Computed values

r2SCAN run on BaRhPdSn₂ (space group I4̄m2, tetragonal) finished: C_abs/V of a small sphere in water (400–700 nm) = 25 μm²/μm³, C_abs/V of a small sphere in water (700–1350 nm) = 10 μm²/μm³
r2SCAN run on Ho₂RhGe₂ (space group C2/m, monoclinic) finished: C_abs/V of a small sphere in water (400–700 nm) = 15 μm²/μm³, C_abs/V of a small sphere in water (700–1350 nm) = 6.3 μm²/μm³
r2SCAN run on Sr2Pd4Sn3Ge (space group P-4m2) finished: C_abs/V of a small sphere in water (400–700 nm) = 39 μm²/μm³, C_abs/V of a small sphere in water (700–1350 nm) = 3.7 μm²/μm³
r2SCAN run on AgAuZn₆ (space group P6̄m2, hexagonal) finished: C_abs/V of a small sphere in water (400–700 nm) = 9.6 μm²/μm³, C_abs/V of a small sphere in water (700–1350 nm) = 4.3 μm²/μm³
r2SCAN run on Cu₂HfAl (space group P6₃/mmc, hexagonal) finished: C_abs/V of a small sphere in water (400–700 nm) = 13 μm²/μm³, C_abs/V of a small sphere in water (700–1350 nm) = 4.8 μm²/μm³
r2SCAN run on BaCuSn4 (space group Cmcm) finished: C_abs/V of a small sphere in water (400–700 nm) = 14 μm²/μm³, C_abs/V of a small sphere in water (700–1350 nm) = 3.1 μm²/μm³
r2SCAN run on CaMgRhIn₃ (space group Pmma, orthorhombic) finished: C_abs/V of a small sphere in water (400–700 nm) = 13 μm²/μm³, C_abs/V of a small sphere in water (700–1350 nm) = 4.6 μm²/μm³
r2SCAN run on La₃Ni₂Ga₃ (space group C2/m, monoclinic) finished: C_abs/V of a small sphere in water (400–700 nm) = 16 μm²/μm³, C_abs/V of a small sphere in water (700–1350 nm) = 4.8 μm²/μm³
r2SCAN run on HfNiPdPt (space group Pmmm, orthorhombic) finished: C_abs/V of a small sphere in water (400–700 nm) = 7.3 μm²/μm³, C_abs/V of a small sphere in water (700–1350 nm) = 1.3 μm²/μm³
r2SCAN run on Mg₈Pd₂Au (space group Immm, orthorhombic) finished: C_abs/V of a small sphere in water (400–700 nm) = 20 μm²/μm³, C_abs/V of a small sphere in water (700–1350 nm) = 2.5 μm²/μm³
r2SCAN run on Y₃Mg₃Ag₂Ga (space group P6̄2m, hexagonal) finished: C_abs/V of a small sphere in water (400–700 nm) = 22 μm²/μm³, C_abs/V of a small sphere in water (700–1350 nm) = 5.5 μm²/μm³
r2SCAN run on ZrWGe (space group Pnma, orthorhombic) finished: C_abs/V of a small sphere in water (400–700 nm) = 12 μm²/μm³, C_abs/V of a small sphere in water (700–1350 nm) = 5.2 μm²/μm³